{"compound": "TiSiC₂", "space_group": "P3m1, no. 156", "method": "AM05", "remark": "doubtful", "hole effective mass mh* harmonically averaged over directions [m0]": 0.709}
{"compound": "K₂HI", "space_group": "P4/mmm, no. 123", "system": "external pressure of 1 GPa", "method": "DFT-PBEsol", "hole effective mass mh* harmonically averaged over directions [m0]": 0.742}
{"compound": "Tl3AsS3", "space_group": "R3m", "system": "+2% biaxial strain in the (11-20) plane, other dimensions held", "method": "rSCAN", "hole effective mass mh* harmonically averaged over directions [m0]": 0.491}
{"compound": "Y₂CdS₄ thiospinel", "system": "+0.5% equibiaxial strain in (001)", "method": "DFT-r2SCAN", "hole effective mass mh* harmonically averaged over directions [m0]": 0.657, "strain energy per atom [meV/atom]": 0.302, "mean in-plane stress σ∥ (positive = tensile) [GPa]": 0.382}
{"compound": "Zr₃N₂O₃", "space_group": "Cmc2₁, no. 36", "system": "-2.25% (001) biaxial strain, out-of-plane dimension fixed", "method": "DFT-r2SCAN", "remark": "doubtful", "hole effective mass mh* harmonically averaged over directions [m0]": 1.775, "strain energy per atom [meV/atom]": 22.88}
{"compound": "ScSi₂NbO₈", "space_group": "I4̄m2, no. 119", "system": "+3.6% equibiaxial strain in (001)", "method": "DFT-PBE", "hole effective mass mh* harmonically averaged over directions [m0]": 2.253, "strain energy per atom [meV/atom]": 25.79, "mean in-plane stress σ∥ (positive = tensile) [GPa]": 10.03}
{"compound": "GeSi3O8", "space_group": "C2/m", "system": "at 4 GPa", "method": "PBE+D3(BJ)", "hole effective mass mh* harmonically averaged over directions [m0]": 1.233}
{"compound": "Mo₄SSe₇", "space_group": "Pm, no. 6", "system": "+3% (001) biaxial strain, out-of-plane dimension fixed", "method": "GFN1-xTB (tight binding)", "remark": "doubtful: it relaxed to a cell whose proportions differ from the given one's by over 8%", "hole effective mass mh* harmonically averaged over directions [m0]": 1.305, "strain energy per atom [meV/atom]": 17.20, "mean in-plane stress σ∥ (positive = tensile) [GPa]": 4.351}
{"compound": "Sc₂Ge₂Te₅", "space_group": "P3̄m1, no. 164", "method": "r²SCAN+rVV10", "hole effective mass mh* harmonically averaged over directions [m0]": 0.616}
{"compound": "GaAlO₃", "space_group": "R3c, no. 161", "method": "DFT-PBE", "hole effective mass mh* harmonically averaged over directions [m0]": 1.528}
{"compound": "BaTiS₂H₂", "space_group": "Pmm2, no. 25", "system": "same cell size and shape as BaTiSe₂H₂", "method": "GLLB-SC", "hole effective mass mh* harmonically averaged over directions [m0]": 0.532}
{"compound": "W₂Mo₂SSe₇", "space_group": "Cm, no. 8", "system": "+1.5% equibiaxial strain in (100)", "method": "PBE+D3(BJ)", "hole effective mass mh* harmonically averaged over directions [m0]": 0.788, "strain energy per atom [meV/atom]": 6.208, "mean in-plane stress σ∥ (positive = tensile) [GPa]": 3.322}